DFT results

Task: estimate the r²SCAN+rVV10 result for C₃₆H₃₄O₂ (P1̄).
Answer: effective mass of electrons 3.30 m_e

Q: What does r2SCAN give for cesium sodium silver fluoride (Cs₂NaAgF₆) (Fm3̄m)?
A: The effective mass of electrons is 3.90 m_e.

Task: estimate the r²SCAN+U result for Al2CrO5 (Cmcm).
Answer: effective mass of electrons 9.20 m_e

Task: estimate the r2SCAN result for tantalum niobium oxide (Ta₉NbO₂₅) (I4̄).
Answer: effective mass of electrons 1.60 m_e

Task: estimate the r²SCAN+rVV10 result for CdORaTe (P6₃mc).
Answer: effective mass of electrons 0.20 m_e

Q: What does r2SCAN give for Na₂In₂(HPO₄)₄·H₂O (P1̄)?
A: The effective mass of electrons is 0.51 m_e.

Task: estimate the r²SCAN+U result for magnesium molybdenum fluoride (MgMoF₆) (R3̄).
Answer: effective mass of electrons 35.00 m_e

Task: estimate the r2SCAN result for Ca₅FO₁₂V₃ (P1̄).
Answer: effective mass of electrons 22.00 m_e

Q: What does r2SCAN give for yttrium zirconium oxide (Y₄Zr₃O₁₂) (P1)?
A: The effective mass of electrons is 2.50 m_e.

Q: What does r2SCAN give for titanium palladium aluminum antimonide (Ti₂Pd₂AlSb) (I4̄2d)?
A: The effective mass of electrons is 1.10 m_e.

Task: estimate the r²SCAN+rVV10 result for AgSbSe (Pnma).
Answer: effective mass of electrons 0.36 m_e

Task: estimate the r2SCAN result for Na₈O₁₈Si₆Sn (R3̄m).
Answer: effective mass of electrons 0.51 m_e

Q: What does r²SCAN+rVV10 give for C₁₇H₁₄S (P1̄)?
A: The effective mass of electrons is 2.90 m_e.

Q: What does r2SCAN give for silver iridium oxide (Ag₃IrO₄) (P4₁22)?
A: The effective mass of electrons is 3.50 m_e.

Q: What does r²SCAN+rVV10 give for palladium niobium iodide (PdNbI₆) (C2/m)?
A: The effective mass of electrons is 0.97 m_e.

Q: What does r²SCAN+rVV10 give for NaCa2Br5 (Cmcm)?
A: The effective mass of electrons is 0.40 m_e.

Task: estimate the r²SCAN+U result for α-NiMoO4 (C2/m).
Answer: effective mass of electrons 6.10 m_e

Q: What does r²SCAN+rVV10 give for Cs₅O₂PtSe (P4/mmm)?
A: The effective mass of electrons is 7.80 m_e.

Q: What does r2SCAN give for lithium cerium silver sulfide (LiCe₂Ag₃S₆) (C2/m)?
A: The effective mass of electrons is 42.00 m_e.

Task: estimate the r²SCAN+U result for nickel tantalum oxide (NiTa₂O₆) (Pbcn).
Answer: effective mass of electrons 3.00 m_e

Task: estimate the r²SCAN+rVV10 result for BrCs₄HTe (I4mm).
Answer: effective mass of electrons 0.44 m_e

Task: estimate the r2SCAN result for barium yttrium ruthenium oxide (Ba₄YRu₃O₁₂) (Cm).
Answer: effective mass of electrons 8.10 m_e

Q: What does r²SCAN+rVV10 give for thallium thorium bromide (TlThBr₅) (Immm)?
A: The effective mass of electrons is 1.20 m_e.

Task: estimate the r2SCAN result for BaLaNbO₆Sr (P222).
Answer: effective mass of electrons 0.99 m_e